DFT results

Task: estimate the LDA result for KCuNbN2 in P-4m2 (+1.6% biaxial strain in the (100) plane) (remark: doubtful).
Answer: mean in-plane normal stress in the tension-positive convention 1.752 GPa

Task: estimate the r2SCAN+SOC result for tantalum niobium phosphide (TaNb6P7) in R-3m.
Answer: average DOS within approximately ±0.4 eV of the Fermi level 0.676 states/eV per atom